First-principles data

When a C atom (in CH3; bonded to 3 H, and to Si of the surface) of reacted AlMe2(OiPr) (split into C4H10AlFO (with F from the slab, on F) and CH3 (on Si)) on β-Si₃N₄ (0001) surface holding 6.0 F atoms and 6.0 NH species per nm² (coverage 0.67 × 10¹⁴ cm⁻²) is calculated with r²SCAN ΔSCF on r²SCAN+rVV10 geometries (remark: not checked against measurements; other products may be lower), the C 1s CLS (reference: C bonded to 3 H and Al in AlMe2(OiPr) gas) is -0.38 eV.

When a C atom (in C9H21O3Ti; bonded to H, O and 2 C; one of 3 alike) of the adsorbed product of the step O-H* + Ti(OiPr)4 → O-Ti(OiPr)3* + iPrOH on hydroxylated monoclinic HfO2(-111), with 2.3 terminal OH, 2.3 bridging OH and 2.3 H2O per nm² (coverage 0.76 per nm²) is calculated with PBEsol ΔSCF on r²SCAN+rVV10 geometries (remark: not checked against measurements; the product may have lower forms), the core-level C 1s binding-energy shift (relative to C bonded to H, O and 2 C in gaseous Ti(OiPr)4) is -0.73 eV.

We ran PBEsol ΔSCF on r²SCAN+rVV10 geometries on a C atom (in C5H5Mn; bonded to H, 2 C and Mn; one of 5 alike) of the adsorbed product of the step O-H* + MnCp2 → O-Mn(C5H5)* + CpH on SiO₂(101) (α-cristobalite, single SiOH: 4.9 nm⁻²) (coverage 0.61 × 10¹⁴ cm⁻²) (remark: not checked against measurements; the product may have lower forms) and found that its ΔEB(C 1s) relative to C bound to 4 H in CH₄(g) is -1.00 eV.

We ran PBEsol ΔSCF on r²SCAN+rVV10 geometries on a C atom (bonded to H and 2 C; one of 3 alike) of intact adsorbed ZrCp(NMe2)3 on OH-terminated m-ZrO₂(1̄11) (4.5 bridging OH nm⁻²) (coverage 0.75 × 10¹⁴ cm⁻²) (remark: not checked against measurements; partly dissociated, with a bond stretched by over 18%; a bond of the surface opens) and found that its C 1s BE shift referenced to C bonded to H, 2 C and Zr in gas-phase ZrCp(NMe2)3 is -1.56 eV.

When a C atom (bonded to 3 H and C; one of 2 alike) of intact adsorbed acetylacetone (enol) on clean (111) facet of bixbyite-structured In₂O₃ (coverage 0.56 × 10¹⁴ cm⁻²) is calculated with r²SCAN ΔSCF on r²SCAN+rVV10 geometries (remark: not checked against measurements; at best metastable, as a reacted form is lower), the carbon 1s core-level shift relative to C bonded to 3 H and C in acetylacetone vapour, averaged over 2 such atoms is -1.37 eV, the initial-state part of the C 1s shift (relative to C bonded to 3 H and C in gaseous Hacac, a mean over 2 such atoms) is -0.23 eV and the final-state (screening) part of the C 1s shift (relative to C bonded to 3 H and C in gaseous Hacac, a mean over 2 such atoms) is -1.14 eV.

We ran r²SCAN ΔSCF on r²SCAN+rVV10 geometries on a C atom (in C5HF6O2, which has no bond to the surface; bonded to O and 2 C; one of 2 alike) of reacted hexafluoroacetylacetone (enol) (split into C5HF6O2 (with no bond to the surface) and H (on O)) on hydroxyl-terminated α-Al₂O₃(0001) at a bridging OH coverage of 15.3 nm⁻² (coverage 0.73 × 10¹⁴ cm⁻²) (remark: not checked against measurements; other products may be lower; less sure, as electrons probably drifted into a level that the hole pulls down) and found that its core-level C 1s binding-energy shift (relative to C bonded to O and 2 C in gaseous Hhfac, a mean over 2 such atoms) is -2.75 eV and its final-state (screening) part of the C 1s shift (relative to C bonded to O and 2 C in gaseous Hhfac, a mean over 2 such atoms) is -0.94 eV.

When a C atom (bonded to H, 2 C and Ru; one of 4 alike) of intact adsorbed tricarbonyl(1,3-cyclohexadiene)ruthenium on bare Ru(0001) slab (coverage 0.99 × 10¹⁴ cm⁻²) is calculated with PBEsol ΔSCF on r²SCAN+rVV10 geometries (remark: not checked against measurements; at best metastable, as a reacted form is lower; a charge-transfer final state, so the main line may lie higher), the core-level C 1s binding-energy shift (relative to C bonded to H, 2 C and Ru in gaseous Ru(chd)(CO)3, a mean over 4 such atoms, after adding the adsorbate-free surface's work function) is -1.38 eV.